First-principles data

| formula | symmetry | functional | density [g/cc] | E$_{hull}$ (compound itself excluded from the hull) [meV per atom] | density of states at the Fermi level [per eV per atom] |
|---|---|---|---|---|---|
| Ti$_{3}$NbIn$_{2}$N$_{2}$ | P3m1, no. 156 | GGA-PBEsol | 7.17 | 17 | 0.58 |